{"compound": "Ba3ScZr2O9", "space_group": "P-3m1", "method": "HSE06", "computed single-spin-channel band gap [eV]": 5.40}